DFT results

formula	space group	method	result	lab value
perovskite potassium trifluoromagnesate	Pm$\bar{3}$m, cubic	HSE06, of the electrons alone, at long wavelengths	linear birefringence 0.000; refractive index (RI) 1.410	refractive index 1.404 (at 632.8 nm)
La$_3$GaN	Cmcm, orthorhombic	DFT (r2SCAN)	mass density 6.42 g/cm3; cohesive energy per atom 4.78 eV/atom; density of states at the Fermi level 0.683 per eV per atom	-
Li$_2$MgPb	F$\bar{4}$3m, cubic	DFT-PBEsol	room-temperature resistivity 47 μΩ-cm	-
TiNb2	I4/mmm	DFT (r2SCAN)	magnetization M 0.0 μ_B/atom	-
Rb$_3$V$_5$O$_{14}$	P31m, trigonal	DFT (r2SCAN)	heat of formation -2.5 eV/atom	-
RbBr$_2$	C2/m, monoclinic	r²SCAN+rVV10	volume 34 Å3/atom	-
NiPS	P2$_1$3, cubic	DFT (r2SCAN)	heat of formation -0.4 eV/atom	-
α-TiNI	Pmmn	rev-vdW-DF2	magnetization M 0.0 μ_B/atom	-
Nb$_4$WRe$_2$Ru	I4/mmm, tetragonal	r²SCAN, for the best-conducting or the mean polarisation	energy ħω_pl of the lowest plasma resonance (highest-conductivity or mean polarisation) 14.56 eV	-
RhPSe	P213	hybrid DFT (HSE06)	calculated E$_g$^dir 2.11 eV	-
CuAl$_4$	P4/mcc, tetragonal	linear response in PBEsol	electron-phonon coupling constant 0.68	-
SrCa$_2$Hg$_2$	I4/mmm, tetragonal	DFT-PBEsol	volume 30 Å3/atom	-
LiB$_5$CH$_5$	P$\bar{1}$, triclinic	DFT (r2SCAN)	heat of formation -0.2 eV/atom	-
Zr2Be2GeSi	P-6m2	r²SCAN+rVV10	mass density 5.65 g/cm3; energy relative to the most stable decomposition products -2 meV atom⁻¹; cohesive energy per atom 5.54 eV/atom; density of states at the Fermi level 0.10 per eV per atom	-
MgZnF$_4$	P2$_1$/c, monoclinic	hybrid DFT (HSE06)	calculated band gap 7.2 eV	-
calcium platinum hydride CaPtH2	P4/mmm, #123	DFT (r2SCAN)	mass density 8.22 g/cm3; energy relative to the most stable decomposition products 51 meV atom⁻¹; cohesive energy per atom 3.80 eV/atom; density of states at the Fermi level 0.22 per eV per atom	-
Cr$_2$Ti$_2$CN$_3$	R$\bar{3}$m, rhombohedral	DFT (r2SCAN)	volume 9 Å3/atom	-
TiSeCl	Pmmn, orthorhombic	rev-vdW-DF2	volume 21 Å3/atom	-
Ac$_2$BiSbO$_2$	P$\bar{4}$m2, tetragonal	r²SCAN+rVV10	magnetization M 0.0 μ_B/atom	-
Mo$_3$Ru	Pm$\bar{3}$n, cubic	DFT (r2SCAN)	heat of formation 0.1 eV/atom	-
TiSi2-type titanium digermanide	-	DFT (r2SCAN)	heat of formation -0.4 eV/atom	-
K4MgZnO4	Pbam	DFT (r2SCAN)	magnetization M 0.0 μ_B/atom	-
NiGeSe	Pmn2$_1$, orthorhombic	r²SCAN+rVV10	volume 16 Å3/atom	-
ZnAl2O4 spinel	Fd-3m	DFT (r2SCAN)	minimum vertical gap E$_g$,dir of the model's initial r²SCAN bands 4.76 eV	-